First-principles data

the aqueous equilibrium [Mn(C2O4)(H2O)4] + C2O4²⁻ ⇌ [Mn(C2O4)2(H2O)2]²⁻ + 2 H2O, ligand, in any protonation state: oxalate by ωB97M-V/SMD//B3LYP-D4 with 12 explicit outer waters (remark: this method missed its lab check; the method's mean absolute error on like measurements is 2.5 log units) => log10 of the stability constant at 25 °C 3.3, ΔrG° at 25 °C -18.9 kJ mol⁻¹
baddeleyite-type hafnia, barium dopant on a hafnium site complexed with the fluorine interstitial, charge 0, spin 1/2, about C1 symmetry, nucleus: F with 3 Hf at 2.17 to 2.66 Å, 2 O at 2.27 to 2.37 Å and 1 Ba at 2.40 Å, part of the defect, 3.02 Å from the atom with the most spin by DD-PBE0 on HSE06 geometries (remark: a lower, rearranged state exists) => Fermi contact hyperfine constant for ¹⁹F -2.41 MHz, ¹⁹F axial hyperfine parameter (A∥ − a_iso)/2 2.08 MHz, N↑ − N↓ in the atom's Voronoi cell 0.001 electrons
the reactant complex of the gas-phase ligand exchange ScH2Br + AlH3 → ScH3 + AlH2Br, singlet by ωB97M-V//ωB97X-D3(BJ) (remark: not checked against measurements) => H_rel (298 K, separated reactants as zero) -177.8 kJ mol⁻¹
GaSb (F-43m) at 6.25% Sn occupancy of the Ga site (1.1×10²¹ Sn atoms per cm³), periodic dopants (q = 0), undoped r2SCAN+rVV10 cell by DFT (r2SCAN) (remark: the same calculation in HSE06 missed its lab check) => relative change in optical effective mass due to spin-orbit coupling for the undoped host with rigid bands at the same electron density 2 %